DFT results

formula	symmetry	case	functional	remark	result
ZrZnNi₄	F4̄3m, No. 216	under 2.5 GPa	HSE12s	-	near-Fermi-level density of states (DOS, window half-width ≈ 0.2 eV) 0.473 states/eV per atom
orthorhombic SiS₂	-	-	HSE06+D3(BJ)	doubtful: it includes the strain energy of another functional's geometry	relative energy E_rel (reference: I4̄2d structure) 1.00 meV per atom